Simulation summary

rSCAN gives the (010) facet of ordered PtGe$_{0.5}$Si$_{0.5}$ (space group P2$_1$/m) (film 3.7 angstroms in thickness) a density of states within about 0.2 eV of the Fermi energy of 0.559 states/eV per atom.

LDA gives the (11$\bar{2}$0) facet of Al$_2$NP (space group P3m1) (film 6.9 angstroms in thickness) a surface energy γ of 0.57 J/m².

PBE predicts that K$_5$Ca$_2$P$_3$ (space group I4/mmm) has an atomic volume of 31.9 Å3/atom.

SCAN gives the (11$\bar{2}$0) facet of ordered In$_{0.5}$Ga$_{0.5}$Sb (space group P3m1) (film 9.1 angstroms in thickness) an IP of 4.91 eV.

revTPSS predicts that ordered Sn$_{0.5}$Ge$_{0.5}$Sb (space group R3m) (remark: doubtful) has a density of states within about 0.4 eV of the Fermi energy of 0.335 states/eV per atom.

AM05 predicts that Si$_5$PC$_2$ (space group Cm) (widely separated impurity pair) has a density of states within about 0.4 eV of the Fermi energy of 0.182 states/eV per atom.

LDA predicts that the (111) surface of Fe (space group Fm-3m) (15.7 Å film) (remark: doubtful) has a surface energy γ of 3.44 J/m². When Fe (phase not stated) is measured, the mean surface energy is 2 J/m² (solid, at elevated temperature).

GLLB-SC gives an atomically thin sheet of ordered W$_{0.5}$Mo$_{0.5}$O$_3$ (space group Pm) (number of layers: 2) a calculated E$_g$ (direct) of 2.721 eV.

HSEsol gives the (0001) facet of geikielite (MgTiO$_3$) (film 4.7 angstroms in thickness) a calculated E$_g$ of 3.42 eV. In the lab, bulk MgTiO3 (geikielite, R-3) shows a band gap of 3.7 eV.

rSCAN gives an atomically thin sheet of Ga$_6$Te$_2$SeS$_3$ a CBM depth below vacuum of 3.95 eV.

optB88-vdW predicts that PdNiSi (space group P31m) has a density of states within about 0.4 eV of the Fermi energy of 0.235 states/eV per atom.

PBE predicts that WMnO₄(001) (space group P2/c) (5.0 Å thin film) has a calculated E$_g$ of 1.78 eV.

r²SCAN gives Cs3Rb3Cl3I2Br (space group Cmm2) (remark: doubtful: it includes the strain energy of another functional's geometry) a mixing energy relative to CsRbClBr and CsRbClI in the P4mm structure of 4.737 meV atom⁻¹.

PBE gives the Bi$_\text{W}$ defect in ordered W$_{0.5}$Mo$_{0.5}$Se$_2$ (space group P$\bar{6}$m2) (+2.4% biaxial strain in the (0001) plane, 1/4 doping) (remark: doubtful: it includes the strain energy of another functional's geometry) a substitution energy of 5.25 eV.

PBE predicts that the (010) facet of M'-type YTaO$_4$ (film 5.4 angstroms in thickness) has a CBM depth below vacuum of 2.85 eV.

PBEsol gives the V$_\text{Si}^{0}$ defect in beta-Si$_3$N$_4$ (28-atom host supercell, N-rich regime) (remark: doubtful: it includes the strain energy of another functional's geometry) a defect formation enthalpy ΔH$_f$ of 8.67 eV.